First-principles data

| formula | space group | system | theory | remark | result |
|---|---|---|---|---|---|
| Cs2CuAuBr6 | I4/mmm | (100) surface, 15.1 Å film | HISS+SOC | - | electron affinity χ 4.95 eV |
| CoIrZnZr | F4̄3m, no. 216 | (110) face, 10.8-Å-thick slab | hybrid DFT (HSE06) | - | computed electronic band gap 0.00 eV |
| NbS₂ (niobium disulfide) | R3̄m, no. 166 | 2D sheet, thickness of 4 layers | rev-vdW-DF2 | - | electron work function 5.56 eV |
| HfTi2Al4 | I4/mmm | (101) surface, 16.6 Å film | DFT (r2SCAN) | - | density of states within about 0.2 eV of the Fermi energy 0.790 states/eV per atom |
| BCs₃P₂ | C2/c, no. 15 | - | DFT (PBEsol) | - | formation energy per atom -0.41 eV atom⁻¹ |
| Ag2CdSiSSe3 | Cm | Sb substituting for Cd, 1 in 4 | optB88-vdW | doubtful | net μ_spin per cell 0.258 μ_B; largest local spin magnetic moment μ_spin 0.065 μ_B |
| Y3Cu2Al | P4/mmm | (110) surface, 9.7 Å film | OFR2 | - | electron work function 3.34 eV |
| Co₃Si₂Zr | C2/m, no. 12 | neutral antisite Zr on the Co sublattice (site 1 of 5), 36-atom host supercell | DFT (r2SCAN) | - | density of states within about 0.4 eV of the Fermi energy 0.601 states/eV per atom |
| As₄Hf₃Sr | P6₃/mmc, no. 194 | Sc replacing Hf (site 2 of 2), 1-in-18 replacement | DFT (r2SCAN) | - | substitution energy -1.01 eV |
| Ba₃MnNb₂O₉ (barium manganese niobate) | P3̄m1, no. 164 | neutral Nb vacancy, 30-atom host supercell | vdW-DF2 | - | net μ_spin per cell 5.002 μ_B; largest local spin magnetic moment μ_spin 2.551 μ_B |
| Ba₄CuIrZn₂ | P6̄m2, no. 187 | (112̄0) face, 8.9-Å-thick slab | DFT (r2SCAN) | - | average distance from each atom to its closest neighbor 2.818 angstrom; film thickness measured between the outermost atomic centers 6.939 angstrom; smallest interatomic separation 2.440 angstrom |
| AuRh₂Y₄ | R3̄m, no. 166 | - | PET-MAD-S 1.6 (machine-learned potential) | - | volume per atom 23.5 Å³/atom |
| layered LiRhO2 | R-3m | neutral Rh vacancy, 28-atom cell | DFT (r2SCAN) | - | net μ_spin per cell 3 μ_B; largest local spin magnetic moment μ_spin 0.273 μ_B |
| SrCd2PbTe4 | P2/m | - | DFT (r2SCAN) | - | lattice constant a 7.783 angstrom; lattice parameter b 4.509 angstrom; lattice constant c 7.776 angstrom; theoretical density 6.644 g cm⁻³; average distance from each atom to its closest neighbor 3.114 angstrom; Cd–neighbour distance averaged over the 6 closest atoms 3.080 angstrom |
| I₆MnSbTl | P312, no. 149 | (112̄0) face, 11.3-Å-thick slab | DFT (r2SCAN) | - | E_surf 0.13 J m-2 |
| CdCN₂ (cadmium cyanamide) | R3̄m, no. 166 | Mn replacing Cd, 1-in-13 replacement | PBEsol+DMFT | - | maximum PM-phase persistent d-shell moment 4.782 μ_B; highest instantaneous on-site magnetic moment of the d electrons 4.805 μ_B |
| MgCdHgTe3 | Cm | - | MACE-MPA-0 (machine-learned potential) | - | lowest zone-center optical phonon frequency (negative if imaginary) 29.61 cm^-1 |
| AuCuF₆ | P2₁/c, no. 14 | - | DFT (PBEsol) | - | incompressibility 28 GPa |
| AgK₂Rb₃Sb₂ | R3̄m, no. 166 | (101̄0) face, 8.7-Å-thick slab | DFT (r2SCAN) | - | electron work function 2.34 eV |
| PdTe2 | P-3m1 | W substituting for Pd, 1 in 9 | DFT (PBEsol) | doubtful: a missing or small moment may come from starting with too little spin, or none | substitution energy 2.53 eV |
| C₃GeSi₃Sn | Pm, no. 6 | neutral Ge vacancy, 32-atom host supercell | DFT (r2SCAN) | - | density of states within about 0.4 eV of the Fermi energy 0.089 states/eV per atom |
| Sr3GeO | Pnma | (001) surface, 3.5 Å film | DFT (r2SCAN) | - | computed electronic band gap 0.18 eV |
| AlCsTe₂ | C2/c, no. 15 | (001) face, 11.9-Å-thick slab | BLYP | doubtful: it includes the strain energy of another functional's geometry | E_surf 0.21 J m-2 |
| CuSc₄Te | P2₁/m, no. 11 | I replacing Te, 1-in-4 replacement | HSE12s | - | density of states within about 0.4 eV of the Fermi energy 0.697 states/eV per atom |